Simulation summary

formula, symmetry, case, theory, remark, result
clean monoclinic HfO2(001) slab, -, "surface Hf atom (bonded to 6 O, and to Cl of the adsorbate; 1.2 Å below the adsorbate-free surface's top heavy atom; one of 2 alike) beside reacted BCl3 (split into BCl2 (on Hf and O) and Cl (on Hf)), coverage 0.95 per nm²", r2SCAN ΔSCF on r2SCAN+rVV10 geometries, "its lab check passed, but had no case like this; the surface is metastable, as it has a lower form; other products may be lower; less sure for a transition metal in a compound", Hf 4f7/2 binding energy shift relative to the substrate peak 0.09 eV; initial-state component of the Hf 4f7/2 binding energy shift with respect to the substrate line -0.06 eV; final-state relaxation term in BE(Hf 4f7/2) − BE(substrate Hf 4f7/2) 0.15 eV
cubic AlRu, Pm-3m, "(4 3 -1) face, unreconstructed, vicinal to (110)", LDA on rescaled PBEsol geometries, not checked against measurements, vacuum work function 4.92 eV
[IrCl5(H2O)]²⁻ anion in water, -, "octahedral, singlet", ωB97M-V/SMD//B3LYP-D4 with no outer waters, -, IAO partial charge of Ir 0.94 e; average intrinsic atomic orbital (IAO) charge per Cl ligand -0.62 e; intrinsic atomic orbital (IAO) charge of the aqua ligand 0.17 e; IAO charge on the most positive H 0.426 e
single Au atom on freestanding pristine monolayer InSe, -, "where it lands, in a periodic sheet of 64 atoms", r2SCAN+rVV10, -, "HOMO level, with the atom-side vacuum level as zero -5.05 eV; energy of the lowest unoccupied state referenced to the atom-side vacuum level -4.64 eV"